bare tetragonal SrTiO3(001), TiO2-ended, surface O atom (bonded to 2 Ti and 4 Sr; 1.9 Å below the surface's top heavy atom; one of 8 alike)
functional: r2SCAN+rVV10
remark: the real surface's full reconstruction is left out
minimum O–Ti bond length: 1.85 Å
max. O-Ti bond distance: 1.96 Å
minimum O–Sr bond length: 2.72 Å
max. O-Sr bond distance: 2.79 Å

(111) face of TiN with a full O adlayer, one-third H-capped, occupying the positions of the missing next N layer, surface O atom (bonded to 3 Ti, and to Hf of the adsorbate; 0.1 Å above the adsorbate-free surface's top heavy atom) beside intact adsorbed HfF4, adsorption density 1.08 nm⁻²
functional: r2SCAN+rVV10
remark: an idealized termination
minimum O–Ti bond length: 2.09 Å
max. O-Ti bond distance: 2.10 Å
oxygen–hafnium bond distance to the adsorbate: 2.22 Å

fluorinated rutile TiO$_{2}$(110) slab with 5.2 singly coordinated and 5.2 bridge-bonded F atoms per nm² of surface, surface O atom (bonded to 3 Ti; 3.1 Å below the surface's top heavy atom; one of 6 alike)
functional: r2SCAN+rVV10
remark: one of several forms of this termination; the surface is metastable, as it has a lower form
minimum O–Ti bond length: 1.90 Å
max. O-Ti bond distance: 2.02 Å